DFT results

r²SCAN predicts that HgMoO4 in C2/c (ε_[100] = +0.8%, uniaxial) has a static relative permittivity of 11.9.
r²SCAN gives In2AlP2As in P3m1 (biaxially strained by -4.5% in the (0001) plane) a lowest q = 0 optical phonon frequency ν_opt (minus sign if imaginary) of 48.40 cm^-1, an average lattice thermal conductivity at room temperature of 32.52 W/m-K, a κ_L perpendicular to c at room temperature of 33.72 W/m-K, a lattice thermal conductivity parallel to c (300 K) of 30.12 W/m-K and a directionally averaged lattice thermal conductivity at room temperature without isotope scattering of 32.62 W/m-K.